Rh₃TiY₂ in P4/mmm, same cell size and shape as Sc₂TiRh₃ by HSE06 -> average DOS within approximately ±0.2 eV of the Fermi level 0.558 states/eV per atom
Rh₅Ti in Cmmm, at p = 15 GPa by WC -> average DOS within approximately ±0.2 eV of the Fermi level 1.013 states/eV per atom
CuPd₂Zn in Fm3̄m by PBEsol -> average DOS within approximately ±0.2 eV of the Fermi level 0.173 states/eV per atom, mean magnitude of the group velocity on the Fermi surface 9.590 10⁵ m/s
CaCuO2 in P4/mmm by optB86b-vdW -> average DOS within approximately ±0.2 eV of the Fermi level 0.180 states/eV per atom, mean magnitude of the group velocity on the Fermi surface 6.596 10⁵ m/s
AsCu₃Te₄ in I4̄2m by r2SCAN -> average DOS within approximately ±0.2 eV of the Fermi level 0.322 states/eV per atom
ordered W₁.₅Mo₀.₅Rh in Fmm2 by BEEF-vdW -> average DOS within approximately ±0.2 eV of the Fermi level 0.995 states/eV per atom
OTa₆ in C2/m, at p = 10 GPa by BEEF-vdW -> average DOS within approximately ±0.2 eV of the Fermi level 0.516 states/eV per atom
GeMoO₂ in R3̄m, uniaxial [112̄0] strain of -3%, laterally clamped by HSE12s (remark: doubtful) -> average DOS within approximately ±0.2 eV of the Fermi level 0.269 states/eV per atom, strain energy 9.717 meV/atom
CoNiZr₂ in P2₁/m, (001) biaxial strain, ε = +0.5% by PBEsol -> average DOS within approximately ±0.2 eV of the Fermi level 0.838 states/eV per atom, strain energy 0.374 meV/atom, average in-plane stress (tensile positive) 0.785 GPa
GaTi₆Zn in Pm3̄ by r2SCAN -> average DOS within approximately ±0.2 eV of the Fermi level 0.746 states/eV per atom
Ge₂NbTiY₂ in P4̄m2 by BEEF-vdW -> average DOS within approximately ±0.2 eV of the Fermi level 0.985 states/eV per atom, maximum site-projected spin moment 0.000 μB
Al₂CoRu in Fm3̄m by LDA -> average DOS within approximately ±0.2 eV of the Fermi level 0.578 states/eV per atom, mean magnitude of the group velocity on the Fermi surface 4.522 10⁵ m/s